DFT results

[a learned potential, on a structure that it relaxed and DFT didn't] B1 HfN, partner: sapphire(0001): MLIP work of adhesion to sapphire(0001) (MLIP-relaxed, not DFT-relaxed) = 1.24 J/m^2